{"compound": "tetragonal UPTe(100)", "space_group": "I4/mmm, no. 139", "system": "film 4.0 angstroms in thickness", "method": "r2SCAN", "net magnetization [μB/atom]": 0.83}
{"compound": "triclinic MnTa₂F₁₂", "space_group": "P1̄, no. 2", "system": "2D sheet, 1L", "method": "SOGGA", "net magnetization [μB/atom]": 0.33}
{"compound": "monoclinic Mo₂W₂ReS₉Te", "space_group": "Cm, no. 8", "method": "HSEsol", "net magnetization [μB/atom]": 0.07}
{"compound": "orthorhombic VSe₅", "space_group": "Cmcm, no. 63", "system": "2D sheet, 1L", "method": "HSE12s", "net magnetization [μB/atom]": 0.17}
{"compound": "orthorhombic FeCoNi₆", "space_group": "Cmcm, no. 63", "method": "r²SCAN+rVV10", "net magnetization [μB/atom]": 1.17}
{"compound": "tetragonal RhCo₂Ni₂Al₅", "space_group": "P4/mmm, no. 123", "method": "r2SCAN", "net magnetization [μB/atom]": 0.14}
{"compound": "chromium tetraphosphide", "system": "(001) slab, thickness t ≈ 11 Å", "method": "LDA", "net magnetization [μB/atom]": 0.09}
{"compound": "cubic VIrCoAl(110)", "space_group": "F4̄3m, no. 216", "system": "film 8.3 angstroms in thickness", "method": "r2SCAN", "remark": "doubtful", "net magnetization [μB/atom]": 0.11}
{"compound": "Nb₃W₄Mo₄", "system": "(100) slab, thickness ≈ 14 Å, indices referred to the ordered cell, Co substituted for the outermost W", "method": "PBEsol", "remark": "doubtful", "net magnetization [μB/atom]": 0.21}
{"compound": "cubic VAu₃", "space_group": "Pm3̄m, no. 221", "method": "HSE06", "net magnetization [μB/atom]": 0.81}
{"compound": "cubic DyTl", "space_group": "Pm3̄m, no. 221", "method": "rev-vdW-DF2+U", "net magnetization [μB/atom]": 2.42}
{"compound": "Pt2NiAg", "space_group": "P4/mmm", "system": "(110) surface, 3.9 Å film", "method": "r2SCAN", "net magnetization [μB/atom]": 0.50}
{"compound": "monoclinic Co₂Hf₃Ge₄(010)", "space_group": "C2/m, no. 12", "system": "film 6.0 angstroms in thickness", "method": "PBEsol", "net magnetization [μB/atom]": 0.14}
{"compound": "MnCoSn4", "space_group": "I422", "system": "(100) surface, 12.9 Å film", "method": "LDA", "net magnetization [μB/atom]": 0.47}
{"compound": "cubic GdAu₂In", "space_group": "Fm3̄m, no. 225", "method": "MS-PBEl", "net magnetization [μB/atom]": 1.79}
{"compound": "tetragonal TaCo₄", "space_group": "I4/m, no. 87", "method": "MS0", "net magnetization [μB/atom]": 1.13}
{"compound": "tetragonal NpOSe(100)", "space_group": "P4/nmm, no. 129", "system": "film 5.7 angstroms in thickness", "method": "r2SCAN", "net magnetization [μB/atom]": 1.00}
{"compound": "HfVO₄", "system": "(001) slab, film thickness ca. 10 Å, Miller indices {110} referred to the underlying tetragonal lattice", "method": "HSE06", "net magnetization [μB/atom]": 0.17}
{"compound": "NbCo6Al5", "space_group": "Cmmm", "system": "(010) surface, 18.3 Å film", "method": "PBEsol", "net magnetization [μB/atom]": 0.00}
{"compound": "MnRhAs", "space_group": "P63mc", "method": "r2SCAN", "net magnetization [μB/atom]": 1.21}
{"compound": "tetragonal Mn₂CoZn", "space_group": "P4mm, no. 99", "method": "HSE06", "net magnetization [μB/atom]": 2.10}
{"compound": "monoclinic Fe₂Pd₆CuAg", "space_group": "Cm, no. 8", "method": "BEEF-vdW", "net magnetization [μB/atom]": 0.73}
{"compound": "Fe3Si4", "space_group": "C2/m", "system": "(010) surface, 7.2 Å film", "method": "r2SCAN", "net magnetization [μB/atom]": 0.90}
{"compound": "Ir₂Co₂NiAl₅", "system": "(110) slab, ~8 Å thick ({101} of the parent tetragonal lattice), outermost Al replaced by Ag", "method": "r2SCAN", "net magnetization [μB/atom]": 0.19}
{"compound": "rhombohedral NaGdSe₂", "space_group": "R3̄m, no. 166", "method": "r2SCAN", "net magnetization [μB/atom]": 1.75}
{"compound": "Rh₆CoPt₂", "system": "(100) slab, roughly 11 angstroms thick, using the ordered phase's crystallographic axes", "method": "HSE06", "net magnetization [μB/atom]": 0.87}
{"compound": "cubic TaMnCo₂(110)", "space_group": "Fm3̄m, no. 225", "system": "film 4.2 angstroms in thickness", "method": "vdW-DF-C09", "net magnetization [μB/atom]": 1.10}
{"compound": "hexagonal La₃MnGa₃Ge₂(101̄0)", "space_group": "P6̄2m, no. 189", "system": "film 18.7 angstroms in thickness", "method": "HSE06", "remark": "not the ground state", "net magnetization [μB/atom]": 0.43}
{"compound": "trigonal PrAl₂Si₂", "space_group": "P3̄m1, no. 164", "method": "HSE06", "net magnetization [μB/atom]": 0.42}
{"compound": "Ba2UMnS5O", "space_group": "I4mm", "method": "optB88-vdW+U", "net magnetization [μB/atom]": 0.50}
{"compound": "cubic Cs₂KNiF₆(110)", "space_group": "Fm3̄m, no. 225", "system": "film 12.5 angstroms in thickness", "method": "WC", "net magnetization [μB/atom]": 0.16}
{"compound": "rhombohedral FeNi₆", "space_group": "R3̄, no. 148", "method": "HISS", "net magnetization [μB/atom]": 1.16}